Calculated properties

P6/mmm YGa2(10-11) on Fd-3m YRh2(100) / r2SCAN+rVV10 / work per unit area to separate the interface into two free surfaces: 2.97 J m-2 / shortest interatomic distance across the interface: 2.47 angstrom / contact potential difference Φ(film) − Φ(substrate): -0.154 eV
orthorhombic BiNbO₄(010) covered by hexagonal Re(0001) / r2SCAN+rVV10 / shortest interatomic distance across the interface: 2.38 angstrom / interface dipole: 1.66 eV
monoclinic Y₂SiO₅(20-1) covered by L12 Ni₃Si(100) / r2SCAN+rVV10 (remark: this method failed a lab check: work of separation) / work per unit area to separate the interface into two free surfaces: 1.49 J m-2
trigonal CaZn₂P₂(0001) on a rhombohedral MoS₂(0001) substrate / r2SCAN+rVV10 with HSE06 band edges / VBO (film relative to the substrate): 0.797 eV / CBO (film relative to the substrate): 0.882 eV
SnSe on HfS3 / r2SCAN+rVV10 (remark: unreliable, as it has next to no gap) / interlayer adhesion energy: 17.6 meV/Å² / interlayer distance: 3.41 angstrom / interface dipole: 0.00478 eV
RhSi on top of SiGe(100) / r2SCAN with HSE06 band edges / Φ_Bn: 0.841 eV / Φ_Bp: 0.193 eV
P213 CoSi(100) on Im-3m Cs(100) / r2SCAN+rVV10 / work per unit area to separate the interface into two free surfaces: 0.852 J m-2 / shortest interatomic distance across the interface: 3.12 angstrom / contact potential difference Φ(film) − Φ(substrate): 2.55 eV
cubic SrO(100) covered by cubic ZnAl₂O₄(100) / r2SCAN+rVV10 / work per unit area to separate the interface into two free surfaces: 1.93 J m-2 / shortest interatomic distance across the interface: 1.73 angstrom / interface dipole: 3.16 eV
monoclinic SSe₂Zn₃ (Cc) / r²SCAN / magnetic moment: 0.00 μB/atom
cubic PbS(110) covered by orthorhombic NiSi(001) / r2SCAN+rVV10 (remark: this method failed a lab check: work of separation) / work per unit area to separate the interface into two free surfaces: 1.42 J m-2
Ni₃Zr in contact with a-Al₂O₃ / r2SCAN with HSE06 band edges (remark: a learned potential made the glass; doubtful) / Φ_Bp: 4.27 eV
NiSi₂ on top of BAs(110) / r²SCAN / interface energy per unit area: 1.28 J m-2
Mo(110) bonded to Hf-terminated SrHfO₃(101) / r2SCAN+rVV10 / interfacial distance: 1.82 angstrom
monoclinic SrSiO₃(100) on a NaCl-type TbN(100) substrate, coincidence cell 2 / r2SCAN+rVV10 with HSE06 band edges (remark: 4f levels left out) / VBO (film relative to the substrate): -4.09 eV / CBO (film relative to the substrate): 1.64 eV
BiOCl on GeSe / r2SCAN+rVV10 with HSE06 band edges / CBO (top layer relative to the bottom layer): -1.50 eV
tetragonal Bi₂O₂Se(112) covered by hexagonal TiSe(10-10) / r2SCAN+rVV10 / shortest interatomic distance across the interface: 2.55 angstrom / interface dipole: 0.0844 eV
orthorhombic AlGeTa (Fdd2) / r²SCAN / mass per unit volume: 9.68 g/cm3 / energy above the convex hull of competing phases: 17 meV per atom / E_coh: 5.44 eV atom⁻¹ / DOS at E_F: 0.28 per eV per atom
cubic C(100) covered by face-centered cubic Rh(100), coincidence cell 2 / r2SCAN+rVV10 (remark: this method failed a lab check: work of separation) / work per unit area to separate the interface into two free surfaces: 4.85 J m-2
tetragonal Nb₅Te₄(110) covered by tetragonal TiAlN₂(001) [rock salt (100)] / r2SCAN+rVV10 / work per unit area to separate the interface into two free surfaces: 1.17 J m-2 / shortest interatomic distance across the interface: 2.35 angstrom / contact potential difference Φ(film) − Φ(substrate): -2.25 eV
Ir(111) bonded to baddeleyite-type ZrO₂(111) / r2SCAN+rVV10 / interfacial distance: 1.87 angstrom
P63/mmc AgAlO2(10-10) on Pnnm CaCl2(010) / r2SCAN+rVV10 / work per unit area to separate the interface into two free surfaces: 0.726 J m-2 / shortest interatomic distance across the interface: 2.37 angstrom / interface dipole: -1.83 eV
trigonal SnS₂(0001) covered by face-centered cubic Al(111) / r2SCAN+rVV10 (remark: this method failed a lab check: work of separation) / work per unit area to separate the interface into two free surfaces: 1.29 J m-2
TiSi₂(001) [Cmcm]/trigonal SrZn₂As₂(10-11) contact / r2SCAN+rVV10 with HSE06 band edges (remark: this method failed a lab check: a barrier's change between two metals on one substrate) / Φ_Bn: 0.948 eV / Φ_Bp: 0.139 eV
cubic RuAl(110) covered by cubic CoSi₂(110) / r2SCAN+rVV10 / work per unit area to separate the interface into two free surfaces: 4.45 J m-2 / shortest interatomic distance across the interface: 2.41 angstrom / contact potential difference Φ(film) − Φ(substrate): 0.252 eV